{"formula": "Ga3P2As", "sg": "P63mc", "case": "neutral As vacancy, 36-atom cell", "xc": "GGA-PBEsol", "calculated ε(lowest unoccupied) − ε(highest occupied) [eV]": 0.000}
{"formula": "BaZn", "case": "film, in (110) orientation,, about 11 Å thick, with Zr for the outermost Ba", "xc": "optB88-vdW", "density of states N(E) averaged over approximately E_F ± 0.2 eV [states/eV per atom]": 1.219}
{"formula": "SrZn2", "sg": "P63/mmc", "xc": "r²SCAN", "density of states N(E) averaged over approximately E_F ± 0.4 eV [states/eV per atom]": 0.487}
{"formula": "In3Ga3AlSb7", "sg": "P1", "xc": "HSE", "calculated maximum gap around the Fermi energy [eV]": 0.653, "calculated ε(lowest unoccupied) − ε(highest occupied) [eV]": 0.653}
{"formula": "Mg4ZrNb3N8", "sg": "R-3m", "case": "neutral Mg monovacancy (site 1 of 2), 32-atom cell", "xc": "r²SCAN", "remark": "doubtful: the average over energy may be far from the value at the Fermi level itself, and can even change the other way", "density of states N(E) averaged over approximately E_F ± 0.4 eV [states/eV per atom]": 0.235}
{"formula": "B2 PdAl", "case": "Hg-on-Al substitution, 1 in 16", "xc": "mBEEF", "remark": "doubtful", "substitutional energy [eV]": 1.96}
{"formula": "Fe2CoPt", "sg": "I-4m2", "case": "(100) surface, 7.2 Å film", "xc": "r²SCAN", "surface energy σ [J/m^2]": 2.25}
{"formula": "Ir2CoZn(1 0 0) slab", "sg": "I-4m2", "case": "9.2 Å film", "xc": "r²SCAN", "maximum local spin moment [μB]": 1.900}